{"compound": "(103) SrRu2SiP surface", "space_group": "I4mm", "system": "terminated by Ru over P and, on the other side, terminated by Ru over Si", "method": "r²SCAN", "surface energy averaged over both terminations [J/m²]": 1.37, "isotropic part of the mean tensile surface stress [N/m]": 1.2}